Calculated properties

Formula; Space group; System; Functional; Remark; Result
zinc-blende AlP; F-43m, cubic; Ge_Al defect, [defect] = 1×10²⁰ cm⁻³, q = +1, ignoring scattering from mobile carriers; PBEsol (partly with r²SCAN force constants) + T-matrix and Boltzmann transport; "the same calculation in r2SCAN missed its lab check on dopants that give free carriers; the defect's scattering is probably a little low"; "average phonon-defect relaxation rate 1/τ at 1 THz, force-constant change only 0.012 ns⁻¹; average phonon-defect relaxation rate 1/τ at 1.5 THz, force-constant change only 0.077 ns⁻¹; average phonon-defect relaxation rate 1/τ at 2 THz, force-constant change only 0.29 ns⁻¹; average phonon-defect relaxation rate 1/τ at 3 THz, force-constant change only 4.5 ns⁻¹; average phonon-defect relaxation rate 1/τ at 4 THz, force-constant change only 19 ns⁻¹; average phonon-defect relaxation rate 1/τ at 6 THz, force-constant change only 27 ns⁻¹"
Ga1 N1; -; O_i defect, q = +1, 1 unpaired spin, defect density 1e20 cm⁻³, without phonon-carrier scattering; r²SCAN + T-matrix and Boltzmann transport; "this method missed its lab check on dopants that give free carriers; the defect's scattering is probably a little low; leaves out scattering by the defect's spin or reorientation"; "average phonon-defect relaxation rate 1/τ at 1 THz, force-constant change only 0.048 ns⁻¹; average phonon-defect relaxation rate 1/τ at 1.5 THz, force-constant change only 0.28 ns⁻¹; average phonon-defect relaxation rate 1/τ at 2 THz, force-constant change only 1.1 ns⁻¹; average phonon-defect relaxation rate 1/τ at 3 THz, force-constant change only 13 ns⁻¹; average phonon-defect relaxation rate 1/τ at 4 THz, force-constant change only 62 ns⁻¹; average phonon-defect relaxation rate 1/τ at 6 THz, force-constant change only 38 ns⁻¹"
Mg1 O1; -; F_O defect, [defect] = 1×10²⁰ cm⁻³, q = +1, ignoring scattering from mobile carriers; PBEsol (partly with r²SCAN force constants) + T-matrix and Boltzmann transport; "the same calculation in r2SCAN missed its lab check on dopants that give free carriers; the defect's scattering is probably a little low"; "average phonon-defect relaxation rate 1/τ at 2 THz, force-constant change only 0.35 ns⁻¹; average phonon-defect relaxation rate 1/τ at 3 THz, force-constant change only 1.7 ns⁻¹; average phonon-defect relaxation rate 1/τ at 4 THz, force-constant change only 4.4 ns⁻¹; average phonon-defect relaxation rate 1/τ at 6 THz, force-constant change only 14 ns⁻¹; average phonon-defect relaxation rate 1/τ at 8 THz, force-constant change only 65 ns⁻¹; average phonon-defect relaxation rate 1/τ at 12 THz, force-constant change only 99 ns⁻¹"
cubic BAs; F-43m, cubic; Ge_B defect, [defect] = 1×10²⁰ cm⁻³, q = +1, ignoring scattering from mobile carriers; PBEsol (partly with r²SCAN force constants) + T-matrix and Boltzmann transport; "the same calculation in r2SCAN missed its lab check on dopants that give free carriers; from a small supercell, whose images affect the defect strongly"; "average phonon-defect relaxation rate 1/τ at 1.5 THz, force-constant change only 0.062 ns⁻¹; average phonon-defect relaxation rate 1/τ at 2 THz, force-constant change only 0.23 ns⁻¹; average phonon-defect relaxation rate 1/τ at 3 THz, force-constant change only 2.1 ns⁻¹; average phonon-defect relaxation rate 1/τ at 4 THz, force-constant change only 31 ns⁻¹; average phonon-defect relaxation rate 1/τ at 6 THz, force-constant change only 32 ns⁻¹; average phonon-defect relaxation rate 1/τ at 8 THz, force-constant change only 13 ns⁻¹"
Al1 As1; -; La_Al defect, with 1 × 10²⁰ cm⁻³ of charge-neutral defects; r²SCAN + T-matrix and Boltzmann transport; this method missed its lab check; "average phonon-defect relaxation rate 1/τ at 0.5 THz, force-constant change only 0.31 ns⁻¹; average phonon-defect relaxation rate 1/τ at 1 THz, force-constant change only 14 ns⁻¹; average phonon-defect relaxation rate 1/τ at 1.5 THz, force-constant change only 360 ns⁻¹; average phonon-defect relaxation rate 1/τ at 2 THz, force-constant change only 64 ns⁻¹; average phonon-defect relaxation rate 1/τ at 3 THz, force-constant change only 75 ns⁻¹; average phonon-defect relaxation rate 1/τ at 4 THz, force-constant change only 59 ns⁻¹"
alpha-Al2O3; R-3c, rhombohedral; S_O defect, with 1 × 10²⁰ cm⁻³ of charge-neutral defects; r²SCAN + T-matrix and Boltzmann transport; this method missed its lab check; "average phonon-defect relaxation rate 1/τ at 2 THz, force-constant change only 0.27 ns⁻¹; average phonon-defect relaxation rate 1/τ at 3 THz, force-constant change only 1.5 ns⁻¹; average phonon-defect relaxation rate 1/τ at 4 THz, force-constant change only 5.7 ns⁻¹; average phonon-defect relaxation rate 1/τ at 6 THz, force-constant change only 85 ns⁻¹; average phonon-defect relaxation rate 1/τ at 8 THz, force-constant change only 130 ns⁻¹; average phonon-defect relaxation rate 1/τ at 12 THz, force-constant change only 160 ns⁻¹"
Ge; -; Au_Ge defect, [defect] = 1×10²⁰ cm⁻³, q = -1, ignoring scattering from mobile carriers; HSE06 (partly with r²SCAN force constants) + T-matrix and Boltzmann transport; "the same calculation in r2SCAN missed its lab check on dopants that give free carriers; rough, as its electronic state depends on the k-points; the force constants are rough"; "average phonon-defect relaxation rate 1/τ at 0.5 THz, force-constant change only 0.46 ns⁻¹; average phonon-defect relaxation rate 1/τ at 1 THz, force-constant change only 18 ns⁻¹; average phonon-defect relaxation rate 1/τ at 1.5 THz, force-constant change only 180 ns⁻¹; average phonon-defect relaxation rate 1/τ at 2 THz, force-constant change only 120 ns⁻¹; average phonon-defect relaxation rate 1/τ at 3 THz, force-constant change only 71 ns⁻¹; average phonon-defect relaxation rate 1/τ at 4 THz, force-constant change only 21 ns⁻¹"
cubic BP; -; Ga_B defect, with 1 × 10²⁰ cm⁻³ of charge-neutral defects; HSE06 (partly with r²SCAN force constants) + T-matrix and Boltzmann transport; the same calculation in r2SCAN missed its lab check; "average phonon-defect relaxation rate 1/τ at 1.5 THz, force-constant change only 0.020 ns⁻¹; average phonon-defect relaxation rate 1/τ at 2 THz, force-constant change only 0.064 ns⁻¹; average phonon-defect relaxation rate 1/τ at 3 THz, force-constant change only 0.35 ns⁻¹; average phonon-defect relaxation rate 1/τ at 4 THz, force-constant change only 1.3 ns⁻¹; average phonon-defect relaxation rate 1/τ at 6 THz, force-constant change only 16 ns⁻¹; average phonon-defect relaxation rate 1/τ at 8 THz, force-constant change only 95 ns⁻¹"
4H-SiC; -; Pd_Si defect, 4H structure, defect on Si_h with net charge -1 and 3 unpaired electrons, carrier scattering not included, 1e20 defects per cm³; HSE06 (partly with r²SCAN force constants) + T-matrix and Boltzmann transport; "the same calculation in r2SCAN missed its lab check on dopants that give free carriers; the defect's scattering is probably a little low; leaves out scattering by the defect's spin or reorientation; from a small supercell, whose images affect the defect strongly"; "average phonon-defect relaxation rate 1/τ at 2 THz, force-constant change only 0.10 ns⁻¹; average phonon-defect relaxation rate 1/τ at 3 THz, force-constant change only 0.59 ns⁻¹; average phonon-defect relaxation rate 1/τ at 4 THz, force-constant change only 2.3 ns⁻¹; average phonon-defect relaxation rate 1/τ at 6 THz, force-constant change only 39 ns⁻¹; average phonon-defect relaxation rate 1/τ at 8 THz, force-constant change only 140 ns⁻¹; average phonon-defect relaxation rate 1/τ at 12 THz, force-constant change only 88 ns⁻¹"
Ga1 In1 O4 Zn1; R3m, rhombohedral; Mg_Zn defect, ordered approximant, 1×10²⁶ neutral defects/m³; PBEsol (partly with r²SCAN force constants) + T-matrix and Boltzmann transport; "the same calculation in r2SCAN missed its lab check; the real, disordered material conducts heat much less well"; "average phonon-defect relaxation rate 1/τ at 0.5 THz, force-constant change only 0.00034 ns⁻¹; average phonon-defect relaxation rate 1/τ at 1 THz, force-constant change only 0.0053 ns⁻¹; average phonon-defect relaxation rate 1/τ at 1.5 THz, force-constant change only 0.034 ns⁻¹; average phonon-defect relaxation rate 1/τ at 2 THz, force-constant change only 0.13 ns⁻¹; average phonon-defect relaxation rate 1/τ at 3 THz, force-constant change only 4.2 ns⁻¹; average phonon-defect relaxation rate 1/τ at 4 THz, force-constant change only 7.0 ns⁻¹"
cubic diamond (C); -; F_i defect, [defect] = 1×10²⁰ cm⁻³, q = +1, ignoring scattering from mobile carriers; PBEsol (partly with r²SCAN force constants) + T-matrix and Boltzmann transport; "the same calculation in r2SCAN missed its lab check on dopants that give free carriers; from a small supercell, whose images affect the defect strongly; rough, as an atom is too loosely held to be harmonic"; "average phonon-defect relaxation rate 1/τ at 4 THz, force-constant change only 0.29 ns⁻¹; average phonon-defect relaxation rate 1/τ at 6 THz, force-constant change only 14 ns⁻¹; average phonon-defect relaxation rate 1/τ at 8 THz, force-constant change only 62 ns⁻¹; average phonon-defect relaxation rate 1/τ at 12 THz, force-constant change only 23 ns⁻¹; average phonon-defect relaxation rate 1/τ at 16 THz, force-constant change only 80 ns⁻¹; average phonon-defect relaxation rate 1/τ at 24 THz, force-constant change only 88 ns⁻¹"
α-Ga2O3; -; F_O defect, [defect] = 1×10²⁰ cm⁻³, q = +1, ignoring scattering from mobile carriers; HSE06 (partly with r²SCAN force constants) + T-matrix and Boltzmann transport; "the same calculation in r2SCAN missed its lab check on dopants that give free carriers; the defect's scattering is probably a little low"; "average phonon-defect relaxation rate 1/τ at 1.5 THz, force-constant change only 0.37 ns⁻¹; average phonon-defect relaxation rate 1/τ at 2 THz, force-constant change only 1.3 ns⁻¹; average phonon-defect relaxation rate 1/τ at 3 THz, force-constant change only 7.2 ns⁻¹; average phonon-defect relaxation rate 1/τ at 4 THz, force-constant change only 23 ns⁻¹; average phonon-defect relaxation rate 1/τ at 6 THz, force-constant change only 24 ns⁻¹; average phonon-defect relaxation rate 1/τ at 8 THz, force-constant change only 53 ns⁻¹"
AlSb; F-43m; Cu on Al's site, charge -2, no free-carrier scattering, 1e20 defects/cm³; PBEsol (partly with r²SCAN force constants) + T-matrix and Boltzmann transport; "the same calculation in r2SCAN missed its lab check on dopants that give free carriers; the defect's scattering is probably a little low"; "average phonon-defect relaxation rate 1/τ at 0.5 THz, force-constant change only 0.020 ns⁻¹; average phonon-defect relaxation rate 1/τ at 1 THz, force-constant change only 0.49 ns⁻¹; average phonon-defect relaxation rate 1/τ at 1.5 THz, force-constant change only 6.9 ns⁻¹; average phonon-defect relaxation rate 1/τ at 2 THz, force-constant change only 20 ns⁻¹; average phonon-defect relaxation rate 1/τ at 3 THz, force-constant change only 7.9 ns⁻¹"
Al1 N1; -; Fe_Al defect, defect charge -1, spin moment 4 μ_B, concentration 1·10²⁰ cm⁻³, neglecting scattering by free electrons and holes; HSE06 (partly with r²SCAN force constants) + T-matrix and Boltzmann transport; "the same calculation in r2SCAN missed its lab check on dopants that give free carriers; the defect's scattering is probably a little low; leaves out scattering by the defect's spin or reorientation"; "average phonon-defect relaxation rate 1/τ at 2 THz, force-constant change only 0.62 ns⁻¹; average phonon-defect relaxation rate 1/τ at 3 THz, force-constant change only 14 ns⁻¹; average phonon-defect relaxation rate 1/τ at 4 THz, force-constant change only 69 ns⁻¹; average phonon-defect relaxation rate 1/τ at 6 THz, force-constant change only 63 ns⁻¹; average phonon-defect relaxation rate 1/τ at 8 THz, force-constant change only 79 ns⁻¹; average phonon-defect relaxation rate 1/τ at 12 THz, force-constant change only 68 ns⁻¹"
β-Si3N4; P6_3/m, hexagonal; P_N defect, site N 6h, charge 0, relaxed off-site P, N_def = 1e20 cm^-3; HSE06 (partly with r²SCAN force constants) + T-matrix and Boltzmann transport; "the same calculation in r2SCAN missed its lab check; this method makes the pure crystal's conductivity far too high"; "average phonon-defect relaxation rate 1/τ at 2 THz, force-constant change only 0.30 ns⁻¹; average phonon-defect relaxation rate 1/τ at 3 THz, force-constant change only 3.9 ns⁻¹; average phonon-defect relaxation rate 1/τ at 4 THz, force-constant change only 7.6 ns⁻¹; average phonon-defect relaxation rate 1/τ at 6 THz, force-constant change only 84 ns⁻¹; average phonon-defect relaxation rate 1/τ at 8 THz, force-constant change only 110 ns⁻¹; average phonon-defect relaxation rate 1/τ at 12 THz, force-constant change only 91 ns⁻¹"
c-BN; -; H_i defect, [defect] = 1×10²⁰ cm⁻³, q = -1, ignoring scattering from mobile carriers; r²SCAN + T-matrix and Boltzmann transport; "this method missed its lab check on dopants that give free carriers; the defect's scattering is probably a little low"; "average phonon-defect relaxation rate 1/τ at 3 THz, force-constant change only 0.17 ns⁻¹; average phonon-defect relaxation rate 1/τ at 4 THz, force-constant change only 0.61 ns⁻¹; average phonon-defect relaxation rate 1/τ at 6 THz, force-constant change only 4.3 ns⁻¹; average phonon-defect relaxation rate 1/τ at 8 THz, force-constant change only 25 ns⁻¹; average phonon-defect relaxation rate 1/τ at 12 THz, force-constant change only 210 ns⁻¹; average phonon-defect relaxation rate 1/τ at 16 THz, force-constant change only 100 ns⁻¹"
c-In2O3; -; Pd_In defect, In site with S6 symmetry, charge state +1, free-carrier scattering neglected, defect concentration 1 × 10²⁰ cm⁻³; r²SCAN + T-matrix and Boltzmann transport; "this method missed its lab check on dopants that give free carriers; the defect's scattering is probably a little low"; "average phonon-defect relaxation rate 1/τ at 0.5 THz, force-constant change only 0.018 ns⁻¹; average phonon-defect relaxation rate 1/τ at 1 THz, force-constant change only 0.24 ns⁻¹; average phonon-defect relaxation rate 1/τ at 1.5 THz, force-constant change only 1.0 ns⁻¹; average phonon-defect relaxation rate 1/τ at 2 THz, force-constant change only 3.1 ns⁻¹; average phonon-defect relaxation rate 1/τ at 3 THz, force-constant change only 21 ns⁻¹; average phonon-defect relaxation rate 1/τ at 4 THz, force-constant change only 34 ns⁻¹"
In1 P1; -; O_i defect, with 1 × 10²⁰ cm⁻³ of charge-neutral defects; PBEsol (partly with r²SCAN force constants) + T-matrix and Boltzmann transport; "the same calculation in r2SCAN missed its lab check; rough, as an atom is too loosely held to be harmonic"; "average phonon-defect relaxation rate 1/τ at 0.5 THz, force-constant change only 0.057 ns⁻¹; average phonon-defect relaxation rate 1/τ at 1 THz, force-constant change only 68 ns⁻¹; average phonon-defect relaxation rate 1/τ at 1.5 THz, force-constant change only 38 ns⁻¹; average phonon-defect relaxation rate 1/τ at 2 THz, force-constant change only 41 ns⁻¹; average phonon-defect relaxation rate 1/τ at 3 THz, force-constant change only 3.9 ns⁻¹"
Si; -; Ni_Si defect, with 1 × 10²⁰ cm⁻³ of charge-neutral defects; r²SCAN + T-matrix and Boltzmann transport; "this method missed its lab check; the change in the bonds probably reaches beyond the atoms calculated; rough, as its electronic state depends on the k-points; rough, as an atom is too loosely held to be harmonic"; "average phonon-defect relaxation rate 1/τ at 1 THz, force-constant change only 130 ns⁻¹; average phonon-defect relaxation rate 1/τ at 1.5 THz, force-constant change only 230 ns⁻¹; average phonon-defect relaxation rate 1/τ at 2 THz, force-constant change only 69 ns⁻¹; average phonon-defect relaxation rate 1/τ at 3 THz, force-constant change only 140 ns⁻¹; average phonon-defect relaxation rate 1/τ at 4 THz, force-constant change only 110 ns⁻¹; average phonon-defect relaxation rate 1/τ at 6 THz, force-constant change only 110 ns⁻¹"
O1 Zn1; -; Ni_Zn defect, defect charge +1, spin moment 3 μ_B, concentration 1·10²⁰ cm⁻³, neglecting scattering by free electrons and holes; PBEsol (partly with r²SCAN force constants) + T-matrix and Boltzmann transport; "the same calculation in r2SCAN missed its lab check on dopants that give free carriers; the defect's scattering is probably a little low; leaves out scattering by the defect's spin or reorientation; the longest shear waves are probably too slow"; "average phonon-defect relaxation rate 1/τ at 0.5 THz, force-constant change only 0.0060 ns⁻¹; average phonon-defect relaxation rate 1/τ at 1 THz, force-constant change only 0.076 ns⁻¹"
As1 In1; -; Se_As defect, [defect] = 1×10²⁰ cm⁻³, q = +1, ignoring scattering from mobile carriers; PBEsol (partly with r²SCAN force constants) + T-matrix and Boltzmann transport; "the same calculation in r2SCAN missed its lab check on dopants that give free carriers; the defect's scattering is probably a little low; the host's gap nearly or wholly closes in this functional"; "average phonon-defect relaxation rate 1/τ at 0.5 THz, force-constant change only 0.0086 ns⁻¹; average phonon-defect relaxation rate 1/τ at 1 THz, force-constant change only 0.81 ns⁻¹; average phonon-defect relaxation rate 1/τ at 1.5 THz, force-constant change only 13 ns⁻¹; average phonon-defect relaxation rate 1/τ at 2 THz, force-constant change only 5.4 ns⁻¹"